ωB97M-V//ωB97X-D3(BJ) run on gaseous WCl4(OiPr)2, name: tetrachlorodiisopropoxotungsten (remark: not checked against measurements; far from the other functionals) finished: vertical electron affinity = 3.34 eV, EA_adiab = 3.63 eV, vertical detachment energy of the anion = 3.83 eV
CCSD(T)//ωB97X-D3(BJ) run on gaseous FeCp(NH2), name: amido(cyclopentadienyl)iron (remark: not checked against measurements; spin-contaminated) finished: vertical electron affinity = 0.29 eV, EA_adiab = 0.50 eV, vertical detachment energy of the anion = 0.66 eV